Compound	Space group	System	Functional	Remark	Result
a-HfO2/1L-MoS2 heterostructure	-	O atom (bonded to 5 Hf at 2.13 to 2.79 Å; 2.3 Å from the defect's centre; 6.1 Å into the amorphous HfO2 from the other interface) at an O vacancy (charge +2; 6.1 Å into the amorphous HfO2 from the interface) in a stack	r2SCAN ΔSCF on HSE06+D3(BJ) geometries	atoms' shifts narrowly missed their lab check; one small model of the interface; includes a wider rearrangement of the stack	ΔEB(O 1s) referenced to the average line position inside the a-HfO2 layer without the defect 0.45 eV
gaseous ozone (O3)	-	O atom (bonded to 2 O), free molecule	CCSD(T) with a fixed core hole on r2SCAN+rVV10 geometries	-	O 1s chemical shift referenced to the oxygen atom bonded to 2 H in the free H2O molecule 6.59 eV
pristine (001) facet of m-HfO2	-	O atom (in C6H15O3Si; bonded to C and Si, and to Hf of the surface; O-C 1.49 Å, O-Si 1.70 Å, O-surface Hf 2.26 Å) of reacted Si(OEt)4 (split into C6H15O3Si (on Hf and O) and C2H5O (on Hf)), areal coverage of 0.95 per square nanometer	PBEsol ΔSCF on r2SCAN+rVV10 geometries	not checked against measurements; the surface is metastable, as it has a lower form; other products may be lower	shift in oxygen 1s binding energy from that of oxygen bonded to carbon and silicon in tetraethoxysilane vapour 1.77 eV
ZnO	-	complex of Cu substituting for Zn and Al substituting for Zn, charge 0, atom: O with 1 Al at 1.75 Å and 2 Zn at 1.96 to 1.97 Å, 1.7 Å from the defect	HSE06 ΔSCF on r2SCAN geometries	such values missed their lab check	O 1s BE shift vs. pristine crystal -0.13 eV
monoclinic HfO2(001) film with Ti3AlC(001) top and bottom electrodes	-	O atom (bonded to 1 Si at 1.67 Å and 2 Hf at 2.13 to 2.24 Å; bonded to the added Si; 4.4 Å into the monoclinic HfO2(001) from the electrode's outer plane) at Si on Hf's site (2.9 Å into the monoclinic HfO2(001) from the electrode's outer plane) in a stack	PBEsol ΔSCF on r2SCAN geometries	atoms' shifts narrowly missed their lab check; one small model of the interface; the stack's own moments are left out; the shift's zero is unsure by a few tenths of an eV	O 1s XPS chemical shift relative to the average binding energy 3–5.5 Å from the metal electrode in defect-free monoclinic HfO2(001) 0.81 eV; O 1s binding-energy shift excluding final-state screening, referenced to the average 3 to 5.5 Å from the metal in monoclinic HfO2(001) without the defect 0.35 eV; final-state relaxation contribution to the O 1s binding energy shift relative to the average for atoms 3 to 5.5 Å from the metal in pristine monoclinic HfO2(001) 0.46 eV
W(110)–monoclinic HfO2(010)–W(110) junction with O added at an areal density of 5.6 nm⁻²	-	O atom (bonded to 3 Hf at 2.04 to 2.09 Å; 3.0 Å from the defect's centre; 4.4 Å into the monoclinic HfO2(010) from the electrode's outer plane) at Si on Hf's site (2.0 Å into the monoclinic HfO2(010) from the electrode's outer plane) in a stack	r2SCAN ΔSCF	atoms' shifts narrowly missed their lab check; one small model of the interface; includes a wider rearrangement of the stack	defect-induced shift in the O 1s binding energy of the same atom -0.71 eV
amorphous Ga-Zn-O with Ga:Zn = 1:2	-	O atom (neighbours Ga at 1.96 Å (which has 4 O), Zn at 2.02 Å (4 O), Ga at 2.07 Å (4 O), Zn at 2.10 Å (4 O); 2.48 Å from the defect) at an O vacancy (charge +2; the missing O was bonded to 1 Ga and 3 Zn; nearest metals Ga at 2.1 Å, Zn at 2.3 Å, Zn at 2.4 Å, Zn at 2.5 Å and Zn at 3.2 Å)	HSE06 ΔSCF on r2SCAN geometries	not checked against measurements; a learned potential made the glass; without the cell's charged background, about 0.2 eV higher per unit of positive charge	oxygen 1s core-level binding energy minus its mean value in the film without defects 0.95 eV
amorphous HfO2/amorphous In3GaZn2O8 heterostructure	-	O atom (bonded to 1 H at 0.99 Å, 1 Zn at 2.17 Å, 1 In at 2.18 Å and 1 Hf at 2.28 Å; bonded to the added H; 0.5 Å into the amorphous In3GaZn2O8 from the interface) at an O vacancy with added 2 H (charge +2; 0.4 Å into the amorphous In3GaZn2O8 from the interface) in a stack	HSE06 ΔSCF	atoms' shifts narrowly missed their lab check; one small model of the interface	defect-induced shift in the O 1s binding energy of the same atom 2.39 eV
non-crystalline In–Ga–Zn oxide with [In]:[Ga]:[Zn] = 3:1:1	-	O atom (neighbours Ga at 1.92 Å (which has 5 O), In at 2.08 Å (4 O), Zn at 2.09 Å (5 O), In at 2.22 Å (6 O)), melt-quench model no. 8, without defects	LAK ΔSCF on r2SCAN geometries	not checked against measurements; a learned potential made the glass	oxygen 1s core-level binding energy minus its mean value in the film without defects 0.61 eV
amorphous In-Ga-Zn oxide (In:Ga:Zn = 2:1:3)	-	O atom (neighbours Zn at 1.88 Å (which has 4 O), Zn at 1.91 Å (4 O), Zn at 1.93 Å (4 O); 2.98 Å from the defect) at an O vacancy (charge 0; the missing O was bonded to 2 In, 1 Ga and 1 Zn; nearest metals In at 2.3 Å, In at 2.4 Å, Zn at 2.5 Å, Ga at 3.0 Å and Zn at 3.2 Å)	LAK ΔSCF on r2SCAN geometries	not checked against measurements; a learned potential made the glass	oxygen 1s core-level binding energy minus its mean value in the film without defects -0.69 eV
(001)Si/SiO2 structure (model no. 3)	-	O atom (bonded to 2 Si at 1.64 Å with an angle of 129°; 2.5 Å from the defect's centre; 1.8 Å into the Si from the interface) at a regular Si-Si bond with added NH (charge 0; 1.2 Å into the Si from the interface) in a stack	HSE06 ΔSCF	atoms' shifts narrowly missed their lab check; one small model of the interface	defect-induced shift in the O 1s binding energy of the same atom 0.13 eV
non-crystalline In–Ga–Zn oxide with [In]:[Ga]:[Zn] = 1:4:1	-	O atom (of those within 4 Å) whose 1s level changes most at an O vacancy (charge +2)	HSE06 ΔSCF on r2SCAN geometries	not checked against measurements; a learned potential made the glass; without the cell's charged background, about 0.2 eV higher per unit of positive charge; most sites include a lasting rearrangement of the glass	O 1s core-level binding energy shift relative to the O average in the defect-free film, averaged over the 3 sites bonded to 2 In and 2 Ga 0.30 eV; O 1s core-level binding energy shift relative to the O average in the defect-free film, averaged over the 5 sites bonded to 1 In and 2 Ga -0.11 eV; average O 1s chemical shift for oxygen bonded to 1 In, 1 Ga and 1 Zn (3 sites, relative to the mean oxygen binding energy in the defect-free film) -0.22 eV
amorphous Ga-Zn-O with Ga:Zn = 1:1	-	O atom (of a hydroxyl; neighbours Ga at 1.89 Å (which has 4 O), Zn at 2.01 Å (4 O), Zn at 2.25 Å (4 O); H at 1.011 Å; 1.01 Å from the defect) at interstitial H (charge +1; as a hydroxyl; nearest metals Ga at 2.3 Å, Zn at 2.4 Å, Zn at 2.5 Å, Ga at 2.7 Å and Ga at 2.8 Å)	HSE06 ΔSCF on r2SCAN geometries	a learned potential made the glass; without the cell's charged background, about 0.2 eV higher per unit of positive charge	oxygen 1s core-level binding energy minus its mean value in the film without defects 1.54 eV
α-cristobalite SiO2(101) slab with single (Q3) silanols at a coverage of 4.9 nm⁻²	-	O atom (bonded to C and Hf; one of 4 alike) of intact adsorbed Hf(OEt)4, areal coverage of 0.61 per square nanometer	r2SCAN ΔSCF on r2SCAN+rVV10 geometries	not checked against measurements; at best metastable, as a reacted form is lower	core-level O 1s binding-energy shift (relative to O bonded to C and Hf in gaseous Hf(OEt)4, a mean over 4 such atoms) -0.05 eV; initial-state part of the O 1s shift (relative to O bonded to C and Hf in gaseous Hf(OEt)4, a mean over 4 such atoms) 0.53 eV; final-state (screening) part of the O 1s shift (relative to O bonded to C and Hf in gaseous Hf(OEt)4, a mean over 4 such atoms) -0.58 eV
TiN(001)/m-HfO2(010)/TiN(001) stack with 7.5 extra O atoms per nm²	-	added O atom (bonded to 5 Ti at 2.09 to 2.23 Å; 2.4 Å into the electrode from the electrode's outer plane) at interstitial O (2.4 Å into the electrode from the electrode's outer plane) in a stack	PBEsol ΔSCF on r2SCAN geometries	atoms' shifts narrowly missed their lab check; one small model of the interface; includes a wider rearrangement of the stack; the shift's zero is unsure by a few tenths of an eV; includes this model's interface dipole	O 1s XPS chemical shift relative to the average binding energy 3–5.5 Å from the metal electrode in defect-free monoclinic HfO2(010) 0.23 eV; O 1s binding-energy shift excluding final-state screening, referenced to the average 3 to 5.5 Å from the metal in monoclinic HfO2(010) without the defect 1.24 eV; final-state relaxation contribution to the O 1s binding energy shift relative to the average for atoms 3 to 5.5 Å from the metal in pristine monoclinic HfO2(010) -1.01 eV
HfO2/SiO2 on a (001)-oriented silicon substrate	-	O atom (bonded to 1 Si at 1.66 Å and 2 Hf at 2.14 to 2.44 Å; 1.7 Å from the defect's centre; 0.4 Å into the amorphous HfO2 from the SiO2/HfO2 interface nearest the channel's upper face) at an O vacancy (charge 0; 0.1 Å into the amorphous HfO2 from the SiO2/HfO2 interface nearest the channel's upper face) in a stack	PBEsol ΔSCF on HSE06 geometries	atoms' shifts narrowly missed their lab check; one small model of the interface; includes a wider rearrangement of the stack; atoms move off their sites; a final state kept from drawing electrons into an empty level	defect-induced shift in the O 1s binding energy of the same atom 0.27 eV; O 1s ΔBE, initial-state part (with defect minus without, same atom) 0.82 eV; final-state contribution to the O 1s core-level shift relative to the same atom without the defect -0.55 eV
α-quartz GeO2	P3121, #152	complex of the H interstitial and a Ge vacancy defect, charge -3, atom: O with 1 H at 1.06 Å and 1 Ge at 1.72 Å, 1.1 Å from the defect	HSE06 ΔSCF on r2SCAN geometries	such values missed their lab check; an unsure alignment	O 1s BE shift vs. pristine crystal -2.42 eV
A-type La2O3	-	complex of an O vacancy defect and Hf substituting for La, charge +1, on the O site with 6 La at 2.73 Å, atom: O with 1 Hf at 2.20 Å, 4 La at 2.67 to 2.79 Å and 2 O at 2.75 to 2.78 Å, 2.2 Å from the defect	PBEsol ΔSCF on r2SCAN geometries	such values missed their lab check	O 1s core-level shift relative to the same site in the perfect crystal 0.26 eV; O 1s BE shift referenced to the mean over O sites in the pristine host 0.00 eV
monoclinic ZrO2(010) between TiN(001) electrodes with 5.5 more O per nm²	-	O atom (bonded to 2 Ti at 1.94 to 2.07 Å and 1 Zr at 2.01 Å; 2.7 Å from the defect's centre; 1.7 Å into the monoclinic ZrO2(010) from the electrode's outer plane) at F on O's site (2.0 Å into the monoclinic ZrO2(010) from the electrode's outer plane) in a stack	PBEsol ΔSCF on r2SCAN geometries	atoms' shifts narrowly missed their lab check; one small model of the interface	defect-induced shift in the O 1s binding energy of the same atom 0.11 eV; O 1s ΔBE, initial-state part (with defect minus without, same atom) 0.10 eV; final-state contribution to the O 1s core-level shift relative to the same atom without the defect 0.01 eV
amorphous In-Ga-O with In:Ga = 1:1	-	O atom (of a hydroxyl; neighbours Ga at 1.89 Å (which has 4 O), In at 2.16 Å (5 O), In at 2.61 Å (6 O); H at 1.040 Å; 1.04 Å from the defect) at interstitial H (charge +1; as a hydroxyl; nearest metals Ga at 2.4 Å, Ga at 2.7 Å, In at 2.8 Å, In at 2.8 Å and In at 2.8 Å)	HSE06 ΔSCF on r2SCAN geometries	a learned potential made the glass; without the cell's charged background, about 0.2 eV higher per unit of positive charge	oxygen 1s core-level binding energy minus its mean value in the film without defects 1.59 eV
amorphous In-Zn-O with In:Zn = 1:3	-	O atom (neighbours Zn at 1.90 Å (which has 3 O), Zn at 2.01 Å (4 O), Zn at 2.02 Å (4 O), Zn at 2.04 Å (4 O); 2.41 Å from the defect) at an O vacancy (charge +2; the missing O was bonded to 4 Zn; nearest metals Zn at 1.9 Å, Zn at 2.1 Å, Zn at 2.4 Å, Zn at 2.9 Å and Zn at 2.9 Å)	HSE06 ΔSCF on r2SCAN geometries	not checked against measurements; a learned potential made the glass; without the cell's charged background, about 0.2 eV higher per unit of positive charge	oxygen 1s core-level binding energy minus its mean value in the film without defects 0.36 eV
non-crystalline In–Ga–Zn oxide with [In]:[Ga]:[Zn] = 4:1:1	-	O atom (of those within 4 Å) whose 1s level changes most at an O vacancy holding one H (charge -1; with two electrons trapped on metals)	LAK ΔSCF on r2SCAN geometries	not checked against measurements; a learned potential made the glass; without the cell's charged background, about 0.2 eV higher per unit of positive charge; most sites may ionize in a larger cell; some sites aren't minima in HSE06; some sites include a lasting rearrangement of the glass; most sites are probably less stable than at charge +1	O 1s XPS binding-energy shift from the element's average in the defect-free film (mean over the 3 sites 4-fold coordinated by In) -0.35 eV
non-crystalline In–Ga–Zn oxide with [In]:[Ga]:[Zn] = 1:1:2	-	O atom (of a hydroxyl; neighbours Zn at 2.09 Å (which has 4 O), In at 2.16 Å (6 O), In at 2.32 Å (5 O); H at 0.995 Å; 1.0 Å from the defect) at interstitial H (charge +1; as a hydroxyl; nearest metals Zn at 2.5 Å, Zn at 2.5 Å, In at 2.7 Å, In at 2.7 Å and In at 2.7 Å)	HSE06 ΔSCF on r2SCAN geometries	a learned potential made the glass; includes a lasting rearrangement of the glass; without the cell's charged background, about 0.2 eV higher per unit of positive charge	oxygen 1s core-level binding energy minus its mean value in the film without defects 1.15 eV
amorphous Ga2O3 (a-Ga2O3)	-	O atom (neighbours Ga at 1.90 Å (which has 4 O), Ga at 1.93 Å (4 O), Ga at 1.96 Å (5 O); 2.3 Å from the defect) at an O vacancy holding one H (charge +1; as H on metal; the missing O was bonded to 3 Ga; nearest metals Ga at 1.9 Å, Ga at 1.9 Å, Ga at 2.2 Å, Ga at 3.2 Å and Ga at 3.4 Å)	HSE06 ΔSCF on r2SCAN geometries	not checked against measurements; a learned potential made the glass; without the cell's charged background, about 0.2 eV higher per unit of positive charge	oxygen 1s core-level binding energy minus its mean value in the film without defects 0.45 eV